DFT results

1. wolframite WNiO₄, (110) face, O-terminated, with O beneath, from the bulk band edges: HSE06 hybrid DFT ionization energy 9.22 eV
2. orthorhombic Al₅Co₆Fe (Cmmm), (010) face, Co₂Al₂-terminated, with FeCo₂Al beneath: r2SCAN meta-GGA moment within spheres of topmost atoms (Co) 1.30 μB, moment within spheres of topmost atoms (Fe) 2.96 μB
3. orthorhombic BaF₂, F vacancy defect, site 4c at 0.47 0.25 0.83: r2SCAN with HSE06 band edges emission width at 300 K (hole capture at charge 0) 0.61 eV
4. triclinic Mo₃MgS₄ (P1̄), (100) face, Mg-terminated, with S beneath, from the bulk band edges: HSE06 hybrid DFT electron affinity 3.17 eV
5. monoclinic Al₂Ag₂TeS₃ (C2), Te vacancy defect: r2SCAN with HSE06 band edges unpaired electrons (charge +2) 0.00, unpaired electrons (charge 0) 0.00, unpaired electrons (charge -1) 1, unpaired electrons (charge -2) 0.00
6. monoclinic AlCuTeSe (Cc), (010) face, AlTeSe-terminated, with Cu beneath, from the bulk band edges: HSE06 hybrid DFT electron affinity 3.47 eV
7. cubic CdCu₄Ho (F4̄3m), (110) face, terminated by 2 Cu, with HoCu₂Cd beneath: r2SCAN meta-GGA work function 4.37 eV
8. trigonal NiCe₂SiI₂ (P3m1): r2SCAN+rVV10 layer net moment 2 μB per formula unit, layer thickness between outermost nuclei 8.10 Å, layer strain when freed 0.0 %, layer spacing in the crystal 11.50 Å, shortest contact between layers 4.18 Å
9. monoclinic Cr₂NiSe₄ (C2/m), (401̄) face, terminated by a half-occupied layer of Ni, with Se beneath: r2SCAN meta-GGA work function 5.12 eV
10. orthorhombic ZnMgSe₂ (Pna2₁), antisite Zn on the Se sublattice, site 4a at 0.07 0.62 0.37: HSE06 hybrid DFT (remark: further charges may be stable) transition level above valence band (+2/+1) 1.64 eV, transition level below conduction band (+2/+1) 1.48 eV, transition level above valence band (+1/0) 1.99 eV, transition level below conduction band (+1/0) 1.13 eV, transition level above valence band (0/-1) 2.76 eV, transition level below conduction band (0/-1) 0.37 eV
11. monoclinic Ni₄VP₁₆ (C2/c), (001) face, terminated by a half-occupied layer of V, with P beneath: r2SCAN meta-GGA tensile surface stress averaged over directions 0.6 N/m
12. MnMg₀.₂₅Al₀.₇₅Ge (P4/nmm), disordered solid solution: r2SCAN meta-GGA mixing energy 37.2 meV/atom, interaction parameter 0.595 eV per shared site, net spin moment 0.75 μB/atom, density 5.66 g/cm³, volume above Vegard's law -2.8 %